Hf1 O2 (Pca21), N_O-V_O associate, lowest formation energy configuration for each q; hybrid DFT (HSE06) (remark: not checked against measurements); E_f(strained) − E_f(unstrained) for q = -1 at EF = E_VBM, hydrostatic ΔV/V0 = -1.5% 10 meV; E_f(strained) − E_f(unstrained) for q = -1 at EF = E_VBM, hydrostatic ΔV/V0 = +1.5% -11 meV; E_form(ε_biax = -2%) − E_form(ε_biax = 0), (001) plane, q = -1, EF = EV 24 meV; E_form(ε_biax = +2%) − E_form(ε_biax = 0), (001) plane, q = -1, EF = EV -74 meV; strain-induced shift in formation energy for charge state q = -1 with EF at the valence band maximum, uniaxial stress along [100], ε = -1% -17 meV; strain-induced shift in formation energy for charge state q = -1 with EF at the valence band maximum, uniaxial stress along [100], ε = +1% 13 meV
diamond cubic Si (Fd-3m), interstitial Os, in its lowest form at each charge; hybrid DFT (HSE06); E_f(strained) − E_f(unstrained) for q = +1 at EF = E_VBM, hydrostatic ΔV/V0 = -1.5% 19 meV; E_f(strained) − E_f(unstrained) for q = +1 at EF = E_VBM, hydrostatic ΔV/V0 = +1.5% -16 meV; strain-induced change in formation energy of the defect in charge state +1 with the Fermi level at the valence band maximum, most favourable orientation, (001) biaxial strain of -2% 53 meV; strain-induced change in formation energy of the defect in charge state +1 with the Fermi level at the valence band maximum, most favourable orientation, (001) biaxial strain of +2% 91 meV; strain-induced shift in formation energy for the lowest-energy defect orientation, uniaxial stress along [110], -1% strain, q = +1, EF = E_VBM 63 meV; strain-induced shift in formation energy for the lowest-energy defect orientation, uniaxial stress along [110], +1% strain, q = +1, EF = E_VBM 22 meV